Simulation summary

## La2O2(SO4) (C2/c)
r2SCAN meta-GGA results
low-frequency dielectric constant: 14.6

## PbSn2I6 (R-3m)
rev-vdW-DF2 results
ΔH_f: -0.56 eV per atom